[MACE-MPA-0 (machine-learned potential)] HfCdO₃ (Cmcm, no. 63): ΔHf = -2.6 eV/atom
[AM05] Al₂Au₂Se₃Te (C2, no. 5) (remark: doubtful: it includes the strain energy of another functional's geometry): ΔHf = -0.4 eV/atom
[PET-OMat-S (machine-learned potential)] SnCuAg (Cc, no. 9): ΔHf = 0.1 eV/atom
[hybrid DFT (HSE06)] Ir₃RuSr₈ (Pm-3m, no. 221): ΔHf = 0.1 eV/atom
[AM05] VRh2Ga (P4/mmm): ΔHf = -0.6 eV/atom
[r2SCAN+rVV10] MgCdZnO3 (P63mc): ΔHf = -1.9 eV/atom
[rVV10] SbAs₅P₆ (P31m, no. 157): ΔHf = 0.1 eV/atom
[DFT (PBEsol)] Y₂Si₃Ge (C222₁, no. 20): ΔHf = -0.6 eV/atom
[hybrid DFT (HSE06)] Zr₅Sc (P-62m, no. 189): ΔHf = 0.0 eV/atom
[PBEsol+D3(BJ)] Ag₅Sr (F-43m, no. 216) (remark: doubtful: it includes the strain energy of another functional's geometry): ΔHf = -0.1 eV/atom
[SevenNet-l3i5 (machine-learned potential)] PtCo₄Ti (F-43m, no. 216): ΔHf = -0.3 eV/atom
[DFT (PBEsol)] GaInMg₆Sr (P4mm, no. 99): ΔHf = -0.2 eV/atom
[DFT (PBEsol)] ilmenite-type MgGeO₃: ΔHf = -2.3 eV/atom; vs experimental value: MgGeO3 (phase not stated): formation enthalpy -1208.3 kJ/mol (298 K)
[MS2] MoIr (P4/mmm): ΔHf = -0.3 eV/atom
[SevenNet-0 (machine-learned potential)] Na2HgBi (Cmcm) (remark: doubtful: it relaxed to a cell whose proportions differ from the given one's by over 8%): ΔHf = -0.3 eV/atom
[DFT (PBEsol)] AlAuSe₂O₈ (C2/m, no. 12): ΔHf = -1.0 eV/atom
[optB88-vdW] MAX-phase GaZr₂C: ΔHf = -0.8 eV/atom
[PET-MAD-S 1.6 (machine-learned potential)] HfTa2V3C6 (P4mm): ΔHf = -0.7 eV/atom
[DFT (PBEsol)] SnGe9 (Cm): ΔHf = 0.0 eV/atom
[r2SCAN+D3(BJ)] Hf2PtSe3STe2 (Cm): ΔHf = -1.0 eV/atom
[DFT (PBEsol)] stannite CdAg₂GeSe₄: ΔHf = -0.3 eV/atom
[hybrid DFT (HSE06)] GaPdHf₂ (Fm-3m, no. 225) (remark: doubtful: it includes the strain energy of another functional's geometry): ΔHf = -0.5 eV/atom
[rev-vdW-DF2] GaTa₂C (R3m, no. 160): ΔHf = -0.6 eV/atom
[hybrid DFT (HSE06)] NiCu₂SiS₃Te (Cm, no. 8): ΔHf = -0.5 eV/atom
[optPBE-vdW] HfTi2C3 (P-3m1): ΔHf = -0.7 eV/atom
[hybrid DFT (HSE06)] HfTaNbAu (F-43m): ΔHf = 0.0 eV/atom
[DFT (PBEsol)] AgTi₄ (I4/mmm, no. 139): ΔHf = 0.0 eV/atom
[DFT (LDA)] MgScCu4 (F-43m) (remark: doubtful: it includes the strain energy of another functional's geometry): ΔHf = -0.2 eV/atom
[DFT (r2SCAN)] PdBaSb₂ (Cmcm, no. 63): ΔHf = -0.9 eV/atom
[r2SCAN+rVV10] WMoTi₂S₂Te₆ (Cm, no. 8): ΔHf = -0.7 eV/atom
[rev-vdW-DF2] ZrWGe (P-62m) (remark: doubtful: it includes the strain energy of another functional's geometry): ΔHf = -0.4 eV/atom
[DFT (LDA)] ZrSi₃C₄ (P-4m2, no. 115): ΔHf = -0.1 eV/atom